Within HSE06 ΔSCF on r2SCAN+rVV10 geometries, a surface Hf atom (bonded to 6 O, and to N of the adsorbate; 3.0 Å below the adsorbate-free surface's top heavy atom) beside the adsorbed product of the step O-H* + Hf(NMe2)4 → O-Hf(NMe2)3* + HNMe2 on a-HfO₂ functionalized with OH at 6.7 groups/nm² (surface coverage 0.84 nm⁻²) (remark: its lab check passed, but had no case like this; one small patch, and a learned potential made the glass; the product may have lower forms; less sure for a transition metal in a compound) is found to have a Hf 4f7/2 CLS relative to the substrate component of 0.56 eV.